Simulation summary

Calculations on the (100) facet of ZnPd₂LaMg in I-4m2, #119 (film thickness 6.0 Å) with HSE06 hybrid DFT yield a calculated bandgap of 0.00 eV.
Calculations on the (100) surface of SrPd2Bi in Pna21 (11.6 Å film) with MS1 yield a calculated bandgap of 0.00 eV.
With HSE06 hybrid DFT, we obtain for the (110) facet of CsCl-type ThSb (film thickness 13.5 Å) a calculated bandgap of 0.00 eV.
Calculations on Fe3GaAl2 in P4/mmm with DFT (PBEsol) yield a calculated bandgap of 0.00 eV.
Calculations on CuMg₃CaSe₅ in Imm2, #44 with HSE06 hybrid DFT yield a calculated bandgap of 0.00 eV.
Calculations on the (10-10) facet of AlIrF₆ in R-3, #148 (film thickness 4.3 Å) with HISS yield a calculated bandgap of 4.11 eV.
With HSE12, we obtain for the (10-10) facet of Al₆FeGe₂ in P-62m, #189 (film thickness 11.7 Å) a calculated bandgap of 0.00 eV.
Calculations on NbV3As4Te4 in C2 with r2SCAN meta-GGA yield a calculated bandgap of 0.00 eV.
Calculations on a (010) film of ScBiS2 (about 7 Å thick ({11-20} on the underlying hexagonal axes), with Lu for the outermost Sc) with DFT (PBEsol) yield a calculated bandgap of 0.00 eV.
Calculations on CoRh₂Mo in I4/mmm, #139 with HISS yield a calculated bandgap of 0.00 eV.
With HSE06 hybrid DFT, we obtain for the (11-20) facet of BiK₂Rb in P-6m2, #187 (film thickness 15.4 Å) a calculated bandgap of 0.22 eV.
With r2SCAN meta-GGA, we obtain for the (100) facet of Sn₂Ru in I4/mcm, #140 (film thickness 15.9 Å) a calculated bandgap of 0.00 eV.
With r2SCAN meta-GGA, we obtain for the (110) facet of antifluorite Li₂S in Fm-3m, #225 (film thickness 16.1 Å) a calculated bandgap of 4.02 eV.
Calculations on the (100) surface of AuAgIn in I4mm (10.7 Å film) with HSE06 hybrid DFT yield a calculated bandgap of 0.00 eV.
With v2-sregTM, we obtain for Mo₄TaTi in Cmmm, #65 a calculated bandgap of 0.00 eV.
Calculations on BaMgS2 in Pmmn with WC yield a calculated bandgap of 2.16 eV.
Calculations on Hg₃Cd₂SeTe₄ in C2, #5 with DFT (PBEsol) yield a calculated bandgap of 0.00 eV.
Calculations on the (001) facet of AgYS₂ in P-42₁m, #113 (film thickness 16.3 Å) with HSE06 hybrid DFT yield a calculated bandgap of 2.55 eV.
Calculations on Al₄Ca₃SrO₁₀ in P1, #1 with HSE06 hybrid DFT yield a calculated bandgap of 5.18 eV.
With WC, we obtain for RuFeSr₂O₆ in Fm-3m, #225 a calculated bandgap of 0.00 eV.
Calculations on the (100) facet of Cd₅SSe₄ in I-4, #82 (film thickness 19.1 Å) with HISS yield a calculated bandgap of 1.63 eV.
With HSE12s, we obtain for Y4Lu4C3N in C2/m a calculated bandgap of 0.00 eV.
Calculations on the (110) facet of Pd₂Ti₃Hf in P4mm, #99 (film thickness 8.8 Å) with HSE06 hybrid DFT yield a calculated bandgap of 0.00 eV.
Calculations on Tl₂CS₃ in C2/c, #15 with revPBE0 yield a calculated bandgap of 3.30 eV.